Simulation summary

Formula	Symmetry	Method	net spin moment [μB/atom]
V3S5	P-1, no. 2	r2SCAN	0.62
MgIrO4	Pnc2, no. 30	r2SCAN	0.00
Cu3VO6	Cmc21	r2SCAN	0.00
Sr3MgCoO6	C2/c	r2SCAN+U	0.09